First-principles data

crystal & symmetry & method & electronic DOS at the Fermi energy [per eV per atom] \\
\hline
MnPtZnGa & I-4m2 & DFT-r2SCAN & 0.29 \\
La$_{3}$ScSi$_{2}$ & Immm & DFT-r2SCAN & 0.74 \\
Ge$_{3}$La$_{4}$Ru & Pmm2 & DFT-r2SCAN & 0.49 \\
CoFe$_{4}$Ga$_{2}$ & R-3m & DFT-r2SCAN & 0.61 \\